DFT results

r²SCAN run on Lu5ScAl2N (I4mm) finished: density = 8.410 g/cm³, mean distance to the nearest neighbour = 2.475 Å, lattice constant a = 6.535 Å, lattice constant c = 9.133 Å, mean distance from Sc to its nearest neighbour = 2.158 Å, mean distance from Lu to its nearest neighbour = 2.294 Å
optB88-vdW run on Ba₂WAlO₆ (Fm-3m), Ga-for-Al substitution, 1 out of 4 (remark: doubtful: it includes the strain energy of another functional's geometry) finished: substitution energy = 3.31 eV
r2SCAN+SOC run on G-phase MnAl₁₂, In-for-Al substitution, 1 out of 24 finished: substitution energy = 0.72 eV
r2SCAN+rVV10 run on Sc₅MnCu₄ (P4/mmm), (110) facet, slab thickness = 9.0 Å finished: work function = 3.55 eV
PBEsol run on FeCoNi (P4/mmm) (remark: without LO-TO splitting) finished: highest zone-center phonon frequency = 301 cm⁻¹
TM run on Nb₄MoW₃B₄ (Cm) finished: calculated band gap = 0.00 eV
r²SCAN run on Ti₂ZnN MAX phase, B-for-N substitution, 1 out of 8 finished: substitution energy = 3.22 eV
HSE06 run on R-Nb₂O₅ (C2/m), P-for-O substitution (next to 3 Nb), 1 out of 30 (remark: doubtful: the result may have an error that comes from the set-up or the analysis) finished: mean distance from the doped site to its 3 nearest neighbours = 2.494 Å
HSE06 run on LaBiO₄ (C2/c), (001) facet, slab thickness = 10.3 Å finished: ionization potential = 6.68 eV
PBEsol run on RhPd₃Te₆ (R3) finished: lattice constant a = 7.080 Å, lattice constant c = 16.10 Å
LDA run on orthorhombic CdP₂, Co-for-P substitution (site 2 of 2), 1 out of 16 (remark: doubtful: it includes the strain energy of another functional's geometry) finished: substitution energy = 2.60 eV
rVV10 run on Sb₂AsS₂ (C2/m), Bi-for-As substitution, 1 out of 6 finished: substitution energy = 0.25 eV
AM05 run on Ba₂V₃O₉ (P2₁), La-for-Ba substitution (10-fold site), 1 out of 4 finished: net spin moment of the cell = 3 μB, largest spin moment on one atom = 1.369 μB
BEEF-vdW run on TaMoReS₆ (Cm), 2D sheet, 1-layer-thick film finished: calculated band gap = 1.06 eV
HSE06 run on V2Ni3 (Cmcm) finished: net magnetic moment = 0.70 μB per atom
vdW-DF-cx run on Mg6In2Ga (P-62m), neutral Mg vacancy (13-fold site), 27-atom cell, from the pure elements (remark: doubtful: it includes the strain energy of another functional's geometry) finished: formation energy = 0.82 eV
HSE06 run on CrZrCN (R3m), (11-20) facet, slab thickness = 6.3 Å (remark: not the ground state) finished: density of states within about 0.2 eV of the Fermi level = 0.282 states/eV per atom, spin polarisation near the Fermi level = 2.00 %, largest spin moment on one atom = 2.113 μB
PBEsol+SOC run on L12 Ni₃Al, (311) facet, slab thickness = 4.2 Å finished: density of states within about 0.2 eV of the Fermi level = 1.186 states/eV per atom, largest spin moment on one atom = 0.340 μB, largest orbital moment on one atom, in size = 0.044 μB
PBEsol run on Cu2HfAs2 (P-3m1), S substituting for As, 1 in 18 finished: density of states within about 0.4 eV of the Fermi level = 0.265 states/eV per atom
N12 run on ordered Ga₀.₁₂₅Al₀.₈₇₅P (P3m1), neutral P vacancy (site 4 of 8), 64-atom cell, μ_i = μ_i(pure element) (remark: doubtful: it includes the strain energy of another functional's geometry) finished: formation energy = 4.44 eV
LDA run on Zr₂PtGa₂ (P4/mbm), (100) facet, slab thickness = 16.2 Å (remark: doubtful: it includes the strain energy of another functional's geometry) finished: surface energy = 2.23 J/m²
GFN1-xTB (tight binding) run on InAlGaBP4 (Pm) finished: transverse speed of sound in a polycrystal = 2.489 km/s, elastic Debye temperature = 306.0 K
HSE03 run on Pb3SeTe2 (Pmmn), (100) surface, 8.9 Å film finished: calculated band gap = 1.24 eV
LDA run on Mg₂Rh (Cmcm), neutral interstitial O, 36-atom cell, Mg-rich growth conditions (remark: doubtful: it includes the strain energy of another functional's geometry) finished: formation energy = -3.49 eV